- K2NiF4-type rubidium tetrafluorozincate: PBE0 calculated band gap 7.49 eV
- LaGa2 (I41/amd): BEEF-vdW calculated band gap 0.00 eV; vs expt.: LaGa2 (P6/mmm): band gap = 0 eV (a metal, no gap)
- HfSi2Ge3N8 (C2/m): HSE12s+SOC calculated band gap 2.57 eV
- SrIrZn2 (R3m), biaxial ε∥ = -4.5%, (0001) plane: DFT-HSE06 calculated band gap 0.00 eV
- tetragonal hafnium dioxide: SCAN calculated band gap 5.19 eV; vs expt.: HfO2 (phase not stated): band gap = 5.8 eV (approximate)
- RbBeCl3 (Cmc21), uniaxially strained by +0.8% along [001]: DFT-HSE06 calculated band gap 6.70 eV
- orthorhombic lanthanum indate (Pnma), uniaxially strained by -0.75% along [100]: DFT-HSE06 calculated band gap 4.35 eV
- germanium carbide (P63mc), at the lattice parameters of SiC: M05 calculated band gap 4.23 eV